{"formula": "NbV2S (niobium vanadium sulfide)", "sg": "Cmcm, #63", "case": "(1 3 0) facet", "xc": "r2SCAN", "work function [eV]": 4.16}
{"formula": "ZrGeSiO6", "sg": "P312", "xc": "r2SCAN", "density [g/cm³]": 5.35, "energy above competing phases [meV/atom]": 96, "cohesive energy [eV/atom]": 6.27}
{"formula": "HgIn2SnAs4 (mercury indium tin arsenide)", "sg": "I-42m, #121", "case": "pair: Hg In", "xc": "PET-MAD, in a cluster expansion on structures that the potential relaxed and DFT didn't", "disordering temperature by a learned potential's cluster expansion [K]": 390, "temperature of full disorder by a learned potential's cluster expansion [K]": 1070, "share of antisites at 1000 K by a learned potential's cluster expansion [%]": 59.5, "ordering energy by a learned potential's cluster expansion [meV per atom]": 11}
{"formula": "Cr2Se2S", "sg": "P2_1/m, #11", "xc": "r2SCAN+rVV10", "volume [Å³ per atom]": 19.1}